Calculated properties

Calculations on wurtzite Ga0.75Sc0.25N with 12.5% La on the cation sublattice (stress-free, one quasi-random Ga30Sc12La6N48 cell, uniform polarization reversal through the layered hexagonal structure) with r2SCAN (remark: the same calculation in r2SCAN+rVV10 missed its lab check; real films switch at far lower fields) yield an intrinsic coercive field from the path's steepest slope (forward) of 21.0 MV/cm and an intrinsic coercive field from the path's steepest slope (backward) of 22.8 MV/cm.
With r2SCAN+rVV10, we obtain for polar orthorhombic (Pca21) ZrO2 with Sc on 6.25% of the cation sites and compensating vacancies on 1.56% of the O sites ((111) film at -3% biaxial strain, one quasi-random Zr30Sc2O63 cell, uniform polarization reversal with the polar and spacer layers swapping roles) (remark: this method missed its lab check; real films switch at far lower fields) an intrinsic coercive field from the path's steepest slope (forward) of 12.0 MV/cm and an intrinsic coercive field from the path's steepest slope (backward) of 9.4 MV/cm.
Calculations on orthorhombic Pca2₁ HfO2 with Ce on 6.25% of cation sites, the dopants ordered in consecutive neighbouring cation planes perpendicular to the polar phase's b axis (stress-free, Hf30Ce2O64 cell, uniform polarization reversal through the tetragonal structure) with r2SCAN (remark: the same calculation in r2SCAN+rVV10 missed its lab check; real films switch at far lower fields) yield an intrinsic coercive field from the path's steepest slope (forward) of 17.6 MV/cm and an intrinsic coercive field from the path's steepest slope (backward) of 17.7 MV/cm.
Calculations on wurtzite AlN with B on 8.33% of the cation sites and Lu on 8.33% of the cation sites (stress-free, one quasi-random Al40B4Lu4N48 cell, uniform polarization reversal through the layered hexagonal structure) with LDA (remark: the same calculation in r2SCAN+rVV10 missed its lab check; real films switch at far lower fields) yield an intrinsic coercive field from the path's steepest slope (forward) of 26.9 MV/cm and an intrinsic coercive field from the path's steepest slope (backward) of 29.0 MV/cm.
Calculations on wurtzite GaN with 41.7% Sc on the cation sublattice ((0001) film at -3% biaxial strain, one quasi-random Ga28Sc20N48 cell, uniform polarization reversal through the layered hexagonal structure) with r2SCAN+rVV10 (remark: this method missed its lab check; real films switch at far lower fields) yield an intrinsic coercive field from the path's steepest slope (forward) of 35.6 MV/cm and an intrinsic coercive field from the path's steepest slope (backward) of 34.6 MV/cm.
Calculations on wurtzite AlN with 16.7% B on the cation sublattice ((0001) film at +1% biaxial strain, one quasi-random Al40B8N48 cell, uniform polarization reversal through the layered hexagonal structure) with PBEsol (remark: the same calculation in r2SCAN+rVV10 missed its lab check; real films switch at far lower fields) yield an intrinsic coercive field from the path's steepest slope (forward) of 33.2 MV/cm and an intrinsic coercive field from the path's steepest slope (backward) of 32.8 MV/cm.
Calculations on Hf0.5Zr0.5O2:Ti (Pca2₁, Ti on 6.25% of cation sites) ((111) film at -3% biaxial strain, one quasi-random Hf15Zr15Ti2O64 cell, uniform polarization reversal through the tetragonal structure) with PBEsol (remark: the same calculation in r2SCAN+rVV10 missed its lab check; real films switch at far lower fields) yield an intrinsic coercive field from the path's steepest slope (forward) of 10.7 MV/cm and an intrinsic coercive field from the path's steepest slope (backward) of 10.7 MV/cm.
With PBEsol, we obtain for polar orthorhombic (Pca21) Hf0.5Zr0.5O2 with Mg on 3.12% of the cation sites and compensating vacancies on 1.56% of the O sites ((111) film at -2% biaxial strain, one quasi-random Zr16Hf15MgO63 cell, uniform polarization reversal with oxygen crossing the cation planes, through Pbcm) (remark: the same calculation in r2SCAN+rVV10 missed its lab check; real films switch at far lower fields) an intrinsic coercive field from the path's steepest slope (forward) of 15.3 MV/cm and an intrinsic coercive field from the path's steepest slope (backward) of 15.6 MV/cm.
With r2SCAN, we obtain for polar orthorhombic (Pca2_1) ZrO2, Al on 3.12% of cation sites, Sc on 3.12% of cation sites, compensating O vacancies on 1.56% of O sites (stress-free, one quasi-random Zr30AlScO63 cell, uniform polarization reversal with the polar and spacer layers swapping roles) (remark: the same calculation in r2SCAN+rVV10 missed its lab check; real films switch at far lower fields) an intrinsic coercive field from the path's steepest slope (forward) of 6.6 MV/cm and an intrinsic coercive field from the path's steepest slope (backward) of 4.8 MV/cm.
Calculations on polar orthorhombic (Pca2_1) ZrO2, Y on 3.12% of cation sites, Sc on 3.12% of cation sites, compensating O vacancies on 1.56% of O sites (stress-free, one quasi-random Zr30YScO63 cell, uniform polarization reversal with oxygen crossing the cation planes, through Pbcm) with r2SCAN+rVV10 (remark: this method missed its lab check; real films switch at far lower fields) yield an intrinsic coercive field from the path's steepest slope (forward) of 14.9 MV/cm and an intrinsic coercive field from the path's steepest slope (backward) of 14.2 MV/cm.
Calculations on polar orthorhombic (Pca21) Hf0.5Zr0.5O2 with Ge on 6.25% of the cation sites ((001) film at +1% biaxial strain, one quasi-random Hf15Zr15Ge2O64 cell, uniform polarization reversal with oxygen crossing the cation planes, through Pbcm) with LDA (remark: the same calculation in r2SCAN+rVV10 missed its lab check; real films switch at far lower fields) yield an intrinsic coercive field from the path's steepest slope (forward) of 18.6 MV/cm and an intrinsic coercive field from the path's steepest slope (backward) of 18.5 MV/cm.
With r2SCAN, we obtain for Ca-Hf co-doped wurtzite GaN with 16.7% Ca and 16.7% Hf on the cation sites (stress-free, one quasi-random Ga32Ca8Hf8N48 cell, uniform polarization reversal through the layered hexagonal structure) (remark: the same calculation in r2SCAN+rVV10 missed its lab check; real films switch at far lower fields) an intrinsic coercive field from the path's steepest slope (forward) of 22.9 MV/cm and an intrinsic coercive field from the path's steepest slope (backward) of 23.2 MV/cm.
With r2SCAN, we obtain for polar orthorhombic (Pca21) HfO2 with Nb on 6.25% of the cation sites and N on 3.12% of the anion sites (stress-free, one quasi-random Hf30Nb2O62N2 cell, uniform polarization reversal with oxygen crossing the cation planes, through Pbcm) (remark: the same calculation in r2SCAN+rVV10 missed its lab check; real films switch at far lower fields) an intrinsic coercive field from the path's steepest slope (forward) of 17.9 MV/cm and an intrinsic coercive field from the path's steepest slope (backward) of 17.8 MV/cm.
With PBEsol, we obtain for Hf0.5Zr0.5O2 in the polar orthorhombic Pca2_1 phase ((111) film at +1% biaxial strain, one quasi-random Hf16Zr16O64 cell, uniform polarization reversal with the polar and spacer layers swapping roles) (remark: the same calculation in r2SCAN+rVV10 missed its lab check; another path to the same state is lower; real films switch at far lower fields) an intrinsic coercive field from the path's steepest slope (forward) of 15.6 MV/cm and an intrinsic coercive field from the path's steepest slope (backward) of 15.0 MV/cm.
Calculations on polar orthorhombic (Pca21) Hf0.5Zr0.5O2 with Sb on 12.5% of the cation sites and compensating vacancies on 3.12% of the O sites (stress-free, one quasi-random Hf14Zr14Sb4O62 cell, uniform polarization reversal with oxygen crossing the cation planes, through Pbcm) with LDA (remark: the same calculation in r2SCAN+rVV10 missed its lab check; real films switch at far lower fields) yield an intrinsic coercive field from the path's steepest slope (forward) of 17.5 MV/cm and an intrinsic coercive field from the path's steepest slope (backward) of 13.7 MV/cm.
Calculations on wurtzite Al0.75Sc0.25N with Mg on 4.17% of the cation sites and O on 4.17% of the anion sites (stress-free, one quasi-random Al34Sc12Mg2N46O2 cell, uniform polarization reversal through the layered hexagonal structure) with r2SCAN+rVV10 (remark: this method missed its lab check; real films switch at far lower fields) yield an intrinsic coercive field from the path's steepest slope (forward) of 16.4 MV/cm and an intrinsic coercive field from the path's steepest slope (backward) of 15.7 MV/cm.
Calculations on Mg-Si co-doped wurtzite GaN with 25% Mg and 25% Si on the cation sites (stress-free, one quasi-random Ga24Mg12Si12N48 cell, uniform polarization reversal through the layered hexagonal structure) with r2SCAN+rVV10 (remark: this method missed its lab check; real films switch at far lower fields) yield an intrinsic coercive field from the path's steepest slope (forward) of 42.3 MV/cm and an intrinsic coercive field from the path's steepest slope (backward) of 42.7 MV/cm.
Calculations on Mg-Hf co-doped wurtzite AlN with 25% Mg and 25% Hf on the cation sites (stress-free, one quasi-random Al24Mg12Hf12N48 cell, uniform polarization reversal through the layered hexagonal structure) with PBEsol (remark: the same calculation in r2SCAN+rVV10 missed its lab check; real films switch at far lower fields) yield an intrinsic coercive field from the path's steepest slope (forward) of 4.3 MV/cm and an intrinsic coercive field from the path's steepest slope (backward) of 5.0 MV/cm.
With r2SCAN, we obtain for polar orthorhombic (Pca21) Hf0.5Zr0.5O2 with La on 6.25% of the cation sites and compensating vacancies on 1.56% of the O sites (stress-free, one quasi-random Hf15Zr15La2O63 cell, uniform polarization reversal through the tetragonal structure) (remark: the same calculation in r2SCAN+rVV10 missed its lab check; the tetragonal structure is distorted; real films switch at far lower fields) an intrinsic coercive field from the path's steepest slope (forward) of 17.3 MV/cm and an intrinsic coercive field from the path's steepest slope (backward) of 6.0 MV/cm.
Calculations on polar orthorhombic (Pca21) HfO2 with Y on 6.25% of the cation sites and F on 3.12% of the anion sites (stress-free, one quasi-random Hf30Y2O62F2 cell, uniform polarization reversal through the tetragonal structure) with r2SCAN+rVV10 (remark: this method missed its lab check; the tetragonal structure is distorted; real films switch at far lower fields) yield an intrinsic coercive field from the path's steepest slope (forward) of 18.0 MV/cm and an intrinsic coercive field from the path's steepest slope (backward) of 16.9 MV/cm.
Calculations on polar orthorhombic (Pca21) Hf0.5Zr0.5O2 with Ca on 3.12% of the cation sites and compensating vacancies on 1.56% of the O sites ((111) film at +3% biaxial strain, one quasi-random Zr16Hf15CaO63 cell, uniform polarization reversal with the polar and spacer layers swapping roles) with PBEsol (remark: the same calculation in r2SCAN+rVV10 missed its lab check; real films switch at far lower fields) yield an intrinsic coercive field from the path's steepest slope (forward) of 11.7 MV/cm and an intrinsic coercive field from the path's steepest slope (backward) of 10.7 MV/cm.
With r2SCAN, we obtain for wurtzite GaN with Dy on 33.3% of the cation sites (stress-free, one quasi-random Ga32Dy16N48 cell, uniform polarization reversal through the layered hexagonal structure) (remark: the same calculation in r2SCAN+rVV10 missed its lab check; real films switch at far lower fields) an intrinsic coercive field from the path's steepest slope (forward) of 23.5 MV/cm and an intrinsic coercive field from the path's steepest slope (backward) of 24.4 MV/cm.
With PBEsol, we obtain for polar orthorhombic (Pca21) HfO2 with La on 6.25% of the cation sites and compensating vacancies on 1.56% of the O sites (stress-free, one quasi-random Hf30La2O63 cell, uniform polarization reversal through the tetragonal structure) (remark: the same calculation in r2SCAN+rVV10 missed its lab check; the tetragonal structure is distorted; real films switch at far lower fields) an intrinsic coercive field from the path's steepest slope (forward) of 18.8 MV/cm and an intrinsic coercive field from the path's steepest slope (backward) of 11.4 MV/cm.
With LDA, we obtain for Hf0.5Zr0.5O2:Ti (Pca2₁, Ti on 9.38% of cation sites) (stress-free, one quasi-random Zr15Hf14Ti3O64 cell, uniform polarization reversal with oxygen crossing the cation planes, through Pbcm) (remark: the same calculation in r2SCAN+rVV10 missed its lab check; real films switch at far lower fields) an intrinsic coercive field from the path's steepest slope (forward) of 15.2 MV/cm and an intrinsic coercive field from the path's steepest slope (backward) of 15.2 MV/cm.